DFT results

GGA-PBEsol predicts that the point defect Rb(Cs) (next to 2 Cs and 8 I) in tetragonal Cs₃LaI₆ (P4₂/m) (1 in 12) has an energy of substitution of 0.2 eV.